DFT results

| compound | symmetry | case | method | remark | result |
|---|---|---|---|---|---|
| VFeCoAu | Pmmm | - | r2SCAN meta-GGA | doubtful | lowest zone-center optical phonon frequency (negative if imaginary) 107.1 cm^-1 |
| Sr5Ba | P4/mmm | - | DFT (PBEsol) | without LO-TO splitting | top zone-centre optical mode 105 cm^-1 |
| Mg3STe2 | Imm2 | - | PET-OMAD-S (machine-learned potential) | - | G_VRH 13.51 GPa; modulus of elasticity (Hill average) 36.38 GPa; VRH Poisson's ratio 0.347; v_L (polycrystal) 4.111 km s⁻¹; polycrystalline transverse sound velocity 1.991 km s⁻¹; Debye temperature from elastic wave velocities 216.2 K |
| Ge2H12B2N2 | P21/c | P = 3 GPa | LC-ωPBE | - | calculated direct gap E_g,dir 9.812 eV |